Relaxed structures from a DFT study of interstitial Na at the Si core of the basal 90° Shockley partial in SiC (P63mc)

They can include metastable forms and reference structures, such as a clean host or a free molecule. Learned potentials proposed many of the starting structures, and made any amorphous part.

The defect in the dipole's cell (C448NaSi448, charge -1), relaxed in r2SCAN:
897
Lattice="19.5304 -20.1947 -1.4829 17.7455 20.1947 1.5496 0 0 12.3107" pbc="T T T"
C 7.014 -2.983 -0.081
Si 5.338 -2.256 -0.094
C 19.127 -17.966 0.002
Si 20.92 -17.343 -0.011
C 15.705 -15.419 0.016
C 20.999 -15.449 0.006
Si 17.475 -14.798 0.015
Si 22.789 -14.825 0.006
C 17.508 -12.904 0.025
C 22.823 -12.921 0.026
Si 15.742 -12.274 0.028
Si 21.049 -12.285 0.027
Si 26.395 -12.313 0.045
C 10.43 -10.423 0.027
C 15.739 -10.394 0.039
C 21.054 -10.39 0.039
C 26.401 -10.397 0.047
Si 13.964 -9.78 0.039
Si 19.273 -9.758 0.042
Si 24.621 -9.747 0.043
C 8.647 -7.958 0.006
C 24.614 -7.832 0.049
Si 10.419 -7.362 0.038
Si 6.936 -4.857 -0.03
Si 28.182 -4.572 0.042
C 33.769 -2.812 0.036
C 28.196 -2.591 0.025
C 32.305 -0.263 0.043
C 13.938 -7.9 0.052
C 19.245 -7.863 0.054
C 29.977 -7.83 0.055
Si 15.692 -7.258 0.057
Si 21.016 -7.231 0.054
Si 26.399 -7.177 0.051
C 10.41 -5.512 0.061
C 15.636 -5.374 0.076
C 20.954 -5.341 0.064
C 26.381 -5.258 0.054
C 31.825 -5.326 0.052
Si 12.135 -4.821 0.08
Si 17.383 -4.726 0.074
Si 22.721 -4.694 0.063
C 12.08 -2.935 0.124
C 17.263 -2.834 0.088
C 22.586 -2.803 0.075
Si 15.472 -2.217 0.107
Si 20.768 -2.184 0.078
Si 32.01 -2.145 0.055
Si 26.188 -2.046 0.069
C 15.242 -0.332 0.132
C 20.54 -0.303 0.079
Si 18.748 0.323 0.09
Si 23.961 0.366 0.105
Si 10.318 -2.41 0.154
C 25.682 -0.23 0.174
Si 13.421 0.28 0.186
C 9.896 -0.576 0.451
C 8.311 -0.561 1.105
Si 7.891 -2.394 1.444
C 2.947 -0.319 1.439
Si 4.77 0.292 1.381
C 4.952 2.183 1.442
Si 6.788 2.768 1.444
Si 18.263 -17.328 1.541
C 23.67 -15.471 1.54
Si 20.123 -14.809 1.547
Si 7.767 -7.357 1.539
C 7.78 -5.5 1.523
C 4.443 -2.878 1.458
Si 2.721 -2.214 1.469
C 29.685 -0.191 1.479
Si 36.708 0.337 1.55
C 6.83 4.677 1.497
Si 10.433 10.439 1.544
C 15.801 12.314 1.538
C 21.1 12.282 1.538
Si 17.586 12.934 1.535
Si 22.873 12.882 1.537
Si 12.246 12.973 1.54
C 17.648 14.826 1.52
C 22.91 14.76 1.517
Si 14.111 15.487 1.526
Si 19.439 15.451 1.512
C 19.566 17.348 1.486
Si 17.824 17.998 1.499
C 18.344 -15.436 1.551
Si 14.844 -14.773 1.557
C 14.866 -12.889 1.566
C 20.16 -12.911 1.562
C 25.495 -12.945 1.576
Si 13.096 -12.274 1.565
Si 18.39 -12.28 1.566
Si 23.719 -12.294 1.568
C 13.09 -10.406 1.574
C 18.391 -10.391 1.578
C 23.727 -10.389 1.579
Si 11.313 -9.813 1.569
Si 16.614 -9.763 1.58
Si 21.944 -9.753 1.579
Si 27.294 -9.746 1.588
C 11.3 -7.949 1.578
C 16.584 -7.873 1.593
C 21.924 -7.851 1.589
C 27.297 -7.819 1.588
Si 13.051 -7.3 1.592
Si 18.346 -7.241 1.594
Si 23.703 -7.208 1.59
Si 29.081 -7.167 1.588
C 13.014 -5.426 1.615
C 18.284 -5.355 1.608
C 23.655 -5.313 1.596
C 29.095 -5.234 1.581
Si 9.541 -4.922 1.601
Si 14.746 -4.752 1.619
Si 20.041 -4.713 1.605
Si 30.93 -4.654 1.585
Si 25.437 -4.642 1.594
C 14.643 -2.859 1.645
C 19.911 -2.822 1.615
C 25.331 -2.753 1.597
C 31.019 -2.76 1.577
Si 18.109 -2.199 1.626
Si 34.69 -2.18 1.573
Si 23.46 -2.15 1.608
Si 29.223 -2.019 1.561
C 17.898 -0.315 1.635
C 23.138 -0.285 1.632
C 34.915 -0.287 1.569
Si 21.374 0.335 1.625
Si 31.434 0.384 1.56
C 10.511 2.086 1.645
C 15.931 2.204 1.632
C 21.233 2.23 1.606
C 31.612 2.277 1.556
C 26.433 2.381 1.588
Si 12.303 2.771 1.639
Si 17.696 2.839 1.615
Si 22.979 2.873 1.601
Si 33.377 2.885 1.559
Si 28.173 2.991 1.551
C 12.239 4.675 1.597
C 17.613 4.728 1.593
C 22.919 4.761 1.585
C 28.188 4.856 1.561
Si 8.634 5.289 1.56
Si 14.023 5.335 1.593
Si 19.381 5.364 1.586
Si 24.666 5.429 1.583
Si 29.955 5.442 1.569
C 8.642 7.221 1.553
C 13.995 7.243 1.573
C 19.34 7.258 1.571
C 24.643 7.3 1.573
C 29.96 7.317 1.576
Si 12.208 7.868 1.566
Si 17.561 7.881 1.57
Si 22.871 7.89 1.569
Si 28.183 7.91 1.571
C 12.211 9.781 1.551
C 17.552 9.773 1.555
C 22.857 9.763 1.559
Si 15.778 10.411 1.552
Si 21.091 10.394 1.554
Si 26.398 10.371 1.565
C 9.557 -3.091 1.664
Si 12.862 -2.26 1.672
Si 16.093 0.31 1.66
Si 26.667 0.492 1.653
C 12.571 -0.377 1.753
Si 10.704 0.185 1.888
Si 7.498 0.206 2.753
C 5.63 -0.361 2.889
Si 6.936 -4.857 3.048
C 7.015 -2.983 2.997
Si 5.339 -2.256 2.983
Si 2.087 0.322 2.988
Si 28.798 0.519 3.009
C 7.693 2.104 2.972
C 2.26 2.214 3.004
Si 4.07 2.827 2.99
Si 5.94 5.333 3.037
Si 22.073 15.419 3.048
C 16.912 17.364 3.045
C 19.127 -17.964 3.076
Si 20.92 -17.343 3.064
C 15.707 -15.415 3.095
C 21 -15.448 3.081
Si 17.478 -14.795 3.093
Si 22.789 -14.825 3.082
C 17.509 -12.901 3.104
C 22.823 -12.92 3.102
Si 15.743 -12.271 3.105
Si 21.05 -12.284 3.102
Si 26.394 -12.313 3.121
C 10.43 -10.421 3.106
C 15.739 -10.392 3.116
C 21.054 -10.39 3.115
C 26.401 -10.397 3.123
Si 13.963 -9.779 3.116
Si 19.274 -9.756 3.117
Si 24.621 -9.747 3.12
C 8.648 -7.957 3.084
C 13.938 -7.9 3.129
C 19.245 -7.862 3.13
C 24.613 -7.832 3.126
C 29.975 -7.827 3.127
Si 10.419 -7.362 3.116
Si 15.692 -7.258 3.134
Si 21.016 -7.23 3.13
Si 26.398 -7.176 3.127
C 10.41 -5.512 3.138
C 20.955 -5.341 3.14
C 26.378 -5.259 3.127
C 31.815 -5.314 3.126
Si 22.723 -4.694 3.136
Si 28.176 -4.564 3.114
C 22.592 -2.806 3.142
C 33.747 -2.806 3.112
C 28.168 -2.594 3.097
Si 26.197 -2.058 3.13
Si 31.975 -2.138 3.116
C 32.272 -0.256 3.111
Si 34.055 0.355 3.101
C 34.228 2.246 3.097
C 23.858 2.254 3.134
C 29.035 2.394 3.081
Si 9.549 2.694 3.138
Si 20.35 2.85 3.145
Si 30.779 2.94 3.092
Si 25.573 2.955 3.118
C 9.534 4.628 3.116
C 14.935 4.713 3.137
C 20.273 4.738 3.128
C 25.547 4.827 3.116
C 30.829 4.821 3.105
Si 11.325 5.3 3.128
Si 16.71 5.355 3.129
Si 22.033 5.377 3.123
Si 27.307 5.453 3.1
C 11.315 7.224 3.107
C 16.673 7.254 3.111
C 21.997 7.265 3.111
C 27.298 7.32 3.109
Si 9.535 7.867 3.093
Si 14.888 7.876 3.109
Si 20.222 7.881 3.108
Si 25.523 7.902 3.111
C 9.539 9.788 3.082
C 14.885 9.776 3.094
C 20.208 9.767 3.095
C 25.512 9.766 3.105
Si 13.108 10.42 3.09
Si 18.44 10.405 3.092
Si 23.74 10.379 3.096
C 13.131 12.329 3.08
C 18.458 12.301 3.077
C 23.74 12.254 3.081
Si 14.923 12.949 3.078
Si 20.236 12.917 3.074
C 14.982 14.843 3.068
C 20.292 14.806 3.056
Si 16.785 15.468 3.059
C 15.636 -5.374 3.153
Si 12.135 -4.821 3.158
Si 17.383 -4.726 3.151
C 12.08 -2.935 3.202
C 17.263 -2.834 3.166
Si 10.319 -2.41 3.231
Si 15.471 -2.217 3.185
Si 20.771 -2.186 3.151
C 15.242 -0.332 3.21
C 20.534 -0.305 3.163
C 25.777 -0.234 3.175
Si 18.745 0.323 3.172
Si 24.017 0.355 3.152
C 13.242 2.172 3.189
C 18.594 2.217 3.156
Si 15.016 2.82 3.168
Si 13.421 0.28 3.264
C 9.896 -0.576 3.528
C 8.312 -0.561 4.182
C 4.444 -2.878 4.535
Si 7.892 -2.394 4.522
Si 2.722 -2.214 4.546
C 2.947 -0.318 4.513
Si 4.77 0.292 4.457
C 4.952 2.184 4.519
Si 6.788 2.768 4.521
Si 18.275 -17.322 4.617
C 23.67 -15.47 4.617
C 18.352 -15.43 4.628
Si 14.851 -14.764 4.636
Si 20.129 -14.806 4.624
C 14.866 -12.883 4.644
C 20.163 -12.908 4.639
Si 13.096 -12.271 4.643
Si 18.395 -12.273 4.642
Si 23.719 -12.294 4.645
Si 11.313 -9.812 4.647
Si 7.768 -7.356 4.617
C 7.78 -5.499 4.601
Si 29.202 -2.054 4.621
C 34.887 -0.28 4.649
C 29.686 -0.219 4.576
Si 36.695 0.339 4.628
Si 31.426 0.398 4.64
C 31.613 2.286 4.635
C 26.437 2.392 4.649
Si 33.381 2.891 4.636
Si 28.181 3.014 4.612
C 6.829 4.677 4.574
C 28.191 4.868 4.637
Si 8.633 5.289 4.637
Si 29.959 5.451 4.641
C 8.642 7.22 4.631
C 19.339 7.258 4.649
Si 12.208 7.869 4.645
Si 17.56 7.881 4.648
Si 22.874 7.886 4.648
Si 28.183 7.912 4.649
C 12.21 9.782 4.63
C 17.551 9.773 4.634
C 22.859 9.761 4.636
Si 10.432 10.441 4.619
Si 15.778 10.412 4.632
Si 21.092 10.393 4.631
Si 26.399 10.373 4.643
C 15.801 12.315 4.62
C 21.101 12.281 4.615
Si 17.586 12.935 4.615
Si 22.873 12.882 4.615
Si 12.243 12.981 4.615
C 17.647 14.827 4.602
C 22.911 14.76 4.595
Si 14.102 15.493 4.604
Si 19.438 15.452 4.592
C 19.562 17.35 4.567
Si 17.819 17.999 4.58
C 18.023 19.894 4.569
C 25.495 -12.945 4.654
C 13.09 -10.404 4.653
C 18.392 -10.387 4.653
C 23.726 -10.391 4.655
Si 16.615 -9.76 4.657
Si 21.942 -9.755 4.656
Si 27.292 -9.747 4.665
C 11.3 -7.949 4.655
C 16.584 -7.872 4.67
C 21.921 -7.854 4.666
C 27.294 -7.823 4.665
Si 13.051 -7.3 4.67
Si 18.347 -7.241 4.671
Si 23.699 -7.214 4.666
Si 29.079 -7.171 4.661
C 13.014 -5.426 4.692
C 18.284 -5.355 4.685
C 23.648 -5.32 4.672
C 29.091 -5.247 4.65
Si 9.541 -4.921 4.679
Si 14.746 -4.752 4.697
Si 20.042 -4.714 4.682
Si 25.426 -4.655 4.662
Si 30.922 -4.649 4.662
C 9.558 -3.09 4.742
C 14.643 -2.859 4.723
C 19.913 -2.823 4.69
C 25.309 -2.768 4.656
C 31 -2.754 4.658
Si 12.862 -2.26 4.75
Si 18.11 -2.2 4.703
Si 23.458 -2.156 4.673
Si 34.665 -2.173 4.652
C 17.897 -0.316 4.715
C 23.171 -0.284 4.69
Si 16.093 0.31 4.739
Si 21.391 0.334 4.693
Si 26.657 0.525 4.685
C 10.511 2.085 4.723
C 15.93 2.204 4.71
C 21.241 2.228 4.683
Si 12.303 2.771 4.717
Si 17.695 2.839 4.693
Si 22.99 2.867 4.673
C 12.239 4.675 4.675
C 17.612 4.728 4.671
C 22.922 4.755 4.662
Si 14.022 5.335 4.671
Si 19.379 5.364 4.664
Si 24.673 5.412 4.658
C 13.994 7.243 4.651
C 24.647 7.289 4.652
C 29.961 7.322 4.652
C 12.571 -0.377 4.831
Si 10.704 0.185 4.966
Si 7.498 0.206 5.83
Si 28.698 0.558 5.912
C 5.629 -0.361 5.965
C 7.693 2.105 6.05
Si 20.924 -17.34 6.143
Si 6.937 -4.857 6.126
C 7.015 -2.983 6.074
C 28.093 -2.677 6.124
Si 5.339 -2.255 6.061
Si 2.091 0.323 6.061
C 2.26 2.215 6.08
Si 4.07 2.828 6.066
Si 5.94 5.334 6.115
C 20.293 14.806 6.133
C 14.973 14.852 6.149
Si 22.074 15.419 6.126
Si 16.778 15.472 6.139
C 16.896 17.371 6.125
C 19.134 -17.96 6.154
C 15.736 -15.374 6.175
C 21.002 -15.446 6.16
Si 17.497 -14.773 6.171
Si 22.791 -14.824 6.16
C 17.519 -12.887 6.181
C 22.824 -12.92 6.18
Si 15.748 -12.266 6.183
Si 21.051 -12.283 6.181
Si 26.394 -12.314 6.199
C 10.43 -10.421 6.183
C 15.74 -10.389 6.194
C 21.054 -10.39 6.193
C 26.4 -10.398 6.201
Si 13.964 -9.779 6.194
Si 19.273 -9.757 6.196
Si 24.617 -9.752 6.197
C 8.648 -7.957 6.161
C 13.938 -7.9 6.207
C 19.244 -7.862 6.208
C 24.606 -7.841 6.204
C 29.973 -7.825 6.205
Si 10.419 -7.362 6.194
Si 15.692 -7.258 6.212
Si 21.015 -7.232 6.207
Si 26.389 -7.19 6.203
C 10.41 -5.511 6.216
C 15.637 -5.375 6.231
C 20.954 -5.343 6.217
C 26.359 -5.281 6.201
C 31.798 -5.285 6.215
Si 12.135 -4.821 6.235
Si 17.383 -4.727 6.228
Si 22.721 -4.698 6.212
Si 28.151 -4.606 6.173
C 17.263 -2.835 6.243
C 22.589 -2.806 6.215
C 33.713 -2.783 6.198
Si 20.77 -2.187 6.226
Si 26.162 -2.097 6.179
Si 31.927 -2.099 6.208
C 20.547 -0.305 6.236
C 25.769 -0.252 6.216
C 32.216 -0.212 6.229
Si 18.751 0.322 6.247
Si 24.01 0.352 6.22
Si 34.049 0.373 6.193
C 18.596 2.216 6.232
C 23.87 2.25 6.214
C 34.243 2.261 6.175
C 29.044 2.383 6.152
Si 9.549 2.693 6.215
Si 15.015 2.82 6.246
Si 20.352 2.849 6.22
Si 25.595 2.929 6.199
Si 30.801 2.955 6.172
C 9.533 4.628 6.194
C 14.934 4.713 6.214
C 20.273 4.737 6.204
C 25.557 4.805 6.2
C 30.829 4.829 6.181
Si 11.324 5.3 6.205
Si 16.709 5.356 6.207
Si 22.033 5.375 6.198
Si 27.31 5.449 6.181
C 11.314 7.223 6.185
C 16.671 7.255 6.189
C 21.996 7.263 6.187
C 27.299 7.316 6.188
Si 9.535 7.868 6.17
Si 14.886 7.877 6.187
Si 20.222 7.881 6.186
Si 25.524 7.901 6.187
C 9.539 9.789 6.158
C 14.882 9.778 6.172
C 20.209 9.766 6.173
C 25.513 9.765 6.182
Si 13.105 10.426 6.169
Si 18.441 10.404 6.17
Si 23.741 10.378 6.173
C 13.125 12.341 6.161
C 18.46 12.3 6.155
C 23.74 12.254 6.158
Si 20.237 12.917 6.151
Si 14.919 12.955 6.157
C 12.08 -2.935 6.28
Si 10.318 -2.41 6.309
Si 15.471 -2.218 6.262
C 15.241 -0.333 6.288
Si 13.42 0.28 6.342
C 13.242 2.172 6.267
C 9.896 -0.576 6.606
C 8.311 -0.561 7.26
Si 4.77 0.293 7.534
C 4.444 -2.878 7.612
Si 7.892 -2.394 7.6
Si 2.722 -2.213 7.622
C 2.946 -0.318 7.589
C 28.438 -0.207 7.632
C 4.952 2.184 7.596
Si 6.788 2.768 7.599
C 19.563 17.35 7.641
C 18.03 19.896 7.637
Si 18.285 -17.319 7.702
C 23.671 -15.47 7.695
C 18.356 -15.427 7.708
Si 20.131 -14.805 7.705
Si 14.863 -14.749 7.715
C 14.871 -12.873 7.723
C 20.164 -12.907 7.719
C 25.495 -12.945 7.732
Si 13.096 -12.272 7.723
Si 18.396 -12.273 7.723
Si 23.719 -12.295 7.724
C 13.09 -10.405 7.73
C 18.392 -10.387 7.735
C 23.725 -10.393 7.734
Si 11.313 -9.811 7.725
Si 16.615 -9.761 7.736
Si 21.941 -9.756 7.735
Si 27.291 -9.749 7.743
C 11.3 -7.948 7.733
C 16.584 -7.872 7.749
C 21.918 -7.856 7.745
C 27.291 -7.825 7.743
Si 7.768 -7.356 7.694
Si 13.051 -7.3 7.748
Si 23.695 -7.219 7.745
Si 29.077 -7.174 7.739
C 7.78 -5.499 7.679
C 29.072 -5.248 7.729
Si 25.422 -4.677 7.742
Si 30.879 -4.604 7.74
C 25.291 -2.78 7.73
C 30.891 -2.628 7.74
Si 34.68 -2.17 7.719
Si 28.931 -2.073 7.687
C 34.922 -0.278 7.71
Si 36.715 0.342 7.696
Si 26.594 0.413 7.734
C 26.482 2.301 7.739
C 31.697 2.412 7.72
Si 22.987 2.868 7.747
Si 33.442 2.949 7.717
Si 28.2 2.989 7.694
C 6.829 4.677 7.652
C 17.612 4.728 7.748
C 22.922 4.754 7.737
C 28.191 4.847 7.714
Si 8.634 5.289 7.715
Si 14.022 5.335 7.749
Si 19.38 5.364 7.74
Si 24.672 5.414 7.729
Si 29.958 5.452 7.72
C 8.642 7.221 7.708
C 13.994 7.243 7.728
C 19.339 7.258 7.726
C 24.646 7.289 7.725
C 29.959 7.322 7.73
Si 12.207 7.868 7.722
Si 17.56 7.881 7.725
Si 22.873 7.886 7.724
Si 28.182 7.913 7.728
C 12.208 9.782 7.707
C 17.552 9.773 7.711
C 22.859 9.76 7.714
Si 10.432 10.442 7.697
Si 15.778 10.413 7.708
Si 21.092 10.393 7.709
Si 26.399 10.372 7.72
C 15.802 12.315 7.694
C 21.102 12.281 7.693
Si 17.587 12.935 7.691
Si 22.874 12.882 7.693
Si 12.236 12.994 7.698
C 17.648 14.827 7.676
C 22.911 14.76 7.672
Si 14.088 15.509 7.685
Si 19.439 15.452 7.667
Si 17.82 18.001 7.653
Si 18.346 -7.241 7.75
C 13.014 -5.425 7.77
C 18.284 -5.355 7.764
C 23.643 -5.325 7.751
Si 9.541 -4.921 7.757
Si 14.746 -4.752 7.774
Si 20.042 -4.714 7.76
C 9.558 -3.09 7.82
C 14.643 -2.859 7.801
C 19.914 -2.823 7.768
Si 12.862 -2.26 7.827
Si 18.11 -2.2 7.781
Si 23.437 -2.16 7.752
C 17.898 -0.316 7.789
C 23.183 -0.285 7.773
Si 16.093 0.31 7.815
Si 21.393 0.334 7.772
Si 31.578 0.556 7.828
C 10.511 2.085 7.801
C 15.931 2.204 7.787
C 21.241 2.228 7.759
Si 12.303 2.771 7.794
Si 17.695 2.838 7.77
C 12.239 4.675 7.753
C 12.571 -0.377 7.909
Si 10.703 0.185 8.043
Si 7.497 0.206 8.908
Si 29.559 0.642 8.876
C 5.628 -0.361 9.043
Si 5.338 -2.255 9.138
Si 2.093 0.323 9.139
C 7.693 2.105 9.127
Si 4.071 2.828 9.145
C 19.138 -17.963 9.237
Si 20.926 -17.341 9.223
C 21.003 -15.447 9.24
Si 17.483 -14.792 9.249
Si 22.791 -14.825 9.239
C 8.647 -7.957 9.239
Si 6.936 -4.857 9.203
C 7.015 -2.983 9.152
C 0.287 -0.299 9.167
C 2.262 2.216 9.159
C 29.079 2.402 9.215
Si 5.941 5.334 9.193
Si 9.535 7.868 9.248
C 9.539 9.789 9.236
C 14.883 9.777 9.248
C 20.209 9.766 9.25
Si 13.106 10.423 9.243
Si 18.441 10.404 9.247
C 13.128 12.336 9.23
C 18.46 12.3 9.231
C 23.741 12.253 9.236
Si 20.237 12.916 9.228
Si 14.921 12.954 9.229
C 20.293 14.806 9.209
C 14.977 14.85 9.216
Si 22.074 15.419 9.203
Si 16.781 15.471 9.212
C 16.905 17.368 9.195
C 15.712 -15.411 9.251
C 17.511 -12.899 9.259
C 22.824 -12.92 9.259
Si 15.745 -12.268 9.265
Si 21.05 -12.284 9.261
Si 26.394 -12.314 9.278
C 10.429 -10.421 9.26
C 15.74 -10.39 9.274
C 21.054 -10.391 9.273
C 26.4 -10.398 9.28
Si 13.964 -9.779 9.273
Si 19.273 -9.757 9.276
Si 24.617 -9.753 9.276
C 13.938 -7.9 9.285
C 19.244 -7.862 9.287
C 24.605 -7.841 9.283
C 29.973 -7.825 9.282
Si 10.419 -7.362 9.271
Si 15.692 -7.258 9.291
Si 21.015 -7.232 9.287
Si 26.387 -7.191 9.284
C 10.41 -5.512 9.294
C 15.637 -5.375 9.309
C 20.954 -5.343 9.296
C 26.358 -5.28 9.29
C 31.808 -5.296 9.261
Si 12.135 -4.821 9.313
Si 17.383 -4.726 9.307
Si 22.721 -4.698 9.294
Si 28.162 -4.631 9.284
C 17.264 -2.835 9.321
C 22.591 -2.806 9.301
C 33.745 -2.803 9.253
C 28.131 -2.738 9.294
Si 15.472 -2.218 9.34
Si 20.768 -2.187 9.307
Si 26.062 -2.167 9.296
Si 31.983 -2.105 9.261
C 20.541 -0.305 9.309
C 32.389 -0.244 9.303
Si 18.748 0.323 9.322
Si 24.016 0.365 9.316
Si 34.13 0.363 9.272
C 13.242 2.172 9.344
C 18.596 2.217 9.309
C 23.864 2.255 9.286
C 34.259 2.261 9.258
Si 9.549 2.694 9.293
Si 15.016 2.82 9.323
Si 20.352 2.849 9.297
Si 25.583 2.935 9.27
Si 30.83 3.019 9.26
C 9.533 4.628 9.271
C 14.935 4.713 9.292
C 20.274 4.737 9.281
C 25.556 4.807 9.259
C 30.84 4.866 9.268
Si 11.324 5.299 9.283
Si 16.71 5.356 9.284
Si 22.033 5.375 9.274
Si 27.312 5.444 9.257
C 11.314 7.223 9.262
C 16.672 7.255 9.267
C 21.997 7.263 9.263
C 27.3 7.312 9.264
Si 14.887 7.877 9.264
Si 20.222 7.881 9.263
Si 25.525 7.899 9.262
C 25.514 9.764 9.259
Si 23.741 10.378 9.251
C 12.08 -2.935 9.357
Si 10.318 -2.41 9.387
C 15.242 -0.333 9.365
C 25.805 -0.224 9.351
Si 13.421 0.279 9.419
C 9.896 -0.576 9.684
Na 27.861 -0.645 9.778
C 8.311 -0.561 10.338
Si 4.77 0.293 10.612
C 4.444 -2.878 10.69
Si 7.891 -2.394 10.677
Si 2.722 -2.214 10.7
C 2.947 -0.318 10.669
C 29.756 -0.209 10.668
C 4.952 2.184 10.675
Si 6.788 2.768 10.677
C 6.83 4.677 10.73
C 22.911 14.76 10.75
Si 19.44 15.452 10.744
C 19.565 17.349 10.718
Si 17.823 18 10.728
Si 18.27 -17.327 10.777
C 23.671 -15.47 10.774
C 18.348 -15.435 10.785
Si 14.842 -14.776 10.791
Si 20.126 -14.808 10.782
C 14.864 -12.89 10.799
C 20.161 -12.91 10.796
C 25.495 -12.945 10.81
Si 13.095 -12.273 10.802
Si 18.391 -12.279 10.8
Si 23.719 -12.295 10.803
C 13.09 -10.406 10.808
C 18.391 -10.391 10.812
C 23.726 -10.391 10.814
Si 11.313 -9.812 10.803
Si 16.615 -9.761 10.815
Si 21.942 -9.755 10.814
Si 27.293 -9.748 10.822
C 11.3 -7.949 10.811
C 16.584 -7.873 10.827
C 21.92 -7.854 10.824
C 27.296 -7.823 10.822
Si 7.767 -7.357 10.772
Si 13.051 -7.3 10.825
Si 18.346 -7.241 10.828
Si 23.697 -7.216 10.824
Si 29.084 -7.178 10.827
C 7.78 -5.5 10.756
C 13.014 -5.426 10.848
C 18.284 -5.355 10.842
C 23.645 -5.322 10.832
C 29.103 -5.254 10.822
Si 9.541 -4.922 10.834
Si 20.042 -4.713 10.839
Si 25.422 -4.665 10.839
Si 30.949 -4.681 10.82
C 19.914 -2.822 10.848
C 31.083 -2.793 10.82
Si 34.688 -2.176 10.798
Si 29.34 -2.142 10.828
C 23.165 -0.282 10.848
C 34.946 -0.285 10.809
Si 21.384 0.334 10.845
Si 36.727 0.338 10.787
Si 31.508 0.39 10.822
C 21.239 2.229 10.835
C 31.628 2.291 10.791
C 26.416 2.43 10.836
Si 17.695 2.839 10.847
Si 22.985 2.872 10.829
Si 33.398 2.895 10.796
Si 28.191 2.97 10.78
C 12.239 4.675 10.83
C 17.613 4.728 10.825
C 22.922 4.757 10.813
C 28.193 4.841 10.787
Si 8.634 5.289 10.793
Si 14.022 5.335 10.826
Si 19.38 5.364 10.818
Si 24.673 5.413 10.805
Si 29.954 5.454 10.808
C 8.642 7.221 10.786
C 13.994 7.243 10.806
C 19.34 7.258 10.804
C 24.647 7.288 10.8
C 29.958 7.324 10.812
Si 12.208 7.868 10.799
Si 17.561 7.881 10.803
Si 22.874 7.885 10.8
Si 28.182 7.913 10.805
C 12.209 9.782 10.783
C 17.552 9.773 10.788
C 22.859 9.76 10.791
Si 10.432 10.441 10.775
Si 15.778 10.412 10.784
Si 21.092 10.393 10.786
Si 26.398 10.372 10.798
C 15.801 12.315 10.77
C 21.102 12.28 10.771
Si 17.587 12.934 10.767
Si 22.874 12.882 10.77
Si 12.239 12.987 10.759
C 17.648 14.826 10.752
Si 14.101 15.498 10.751
Si 14.746 -4.752 10.852
C 9.557 -3.091 10.897
C 14.643 -2.859 10.878
C 25.284 -2.771 10.861
Si 12.862 -2.26 10.905
Si 18.11 -2.2 10.859
Si 23.434 -2.155 10.851
C 17.898 -0.315 10.866
Si 16.093 0.31 10.892
C 10.511 2.085 10.878
C 15.931 2.204 10.864
Si 12.303 2.771 10.872
C 12.571 -0.377 10.986
Si 10.704 0.185 11.121
Si 26.462 0.61 11.077
Si 7.497 0.206 11.986
C 5.628 -0.361 12.122
Si 2.095 0.322 12.222
C 7.693 2.105 12.205
C 2.263 2.215 12.239
Si 4.072 2.827 12.224
C 0.294 -0.301 12.254
Si 34.084 0.354 12.34
Si 28.748 0.512 12.251
C 34.238 2.247 12.334
C 29.022 2.375 12.31
Si 30.774 2.931 12.331
C 9.534 4.628 12.349
C 30.824 4.814 12.339
Si 5.941 5.334 12.271
Si 27.312 5.445 12.335
C 11.315 7.223 12.34
C 16.672 7.255 12.344
C 21.997 7.265 12.342
C 27.3 7.314 12.34
Si 9.535 7.868 12.325
Si 14.887 7.877 12.342
Si 20.223 7.881 12.34
Si 25.524 7.898 12.34
C 9.54 9.789 12.314
C 14.884 9.777 12.326
C 20.209 9.766 12.328
C 25.513 9.764 12.336
Si 13.106 10.423 12.319
Si 18.44 10.404 12.324
Si 23.74 10.378 12.329
C 13.126 12.338 12.304
C 18.459 12.3 12.309
C 23.74 12.253 12.314
Si 20.236 12.917 12.306
Si 14.921 12.951 12.306
C 14.979 14.846 12.293
C 20.293 14.806 12.287
Si 22.074 15.419 12.281
Si 16.784 15.468 12.289
C 16.911 17.364 12.272
C 13.242 2.172 12.422
C 18.595 2.217 12.387
C 23.85 2.263 12.372
Si 9.549 2.693 12.371
Si 15.016 2.82 12.401
Si 20.351 2.85 12.375
Si 25.56 2.982 12.386
C 14.935 4.713 12.369
C 20.274 4.738 12.358
C 25.544 4.839 12.356
Si 11.324 5.3 12.361
Si 16.71 5.355 12.362
Si 22.034 5.377 12.353
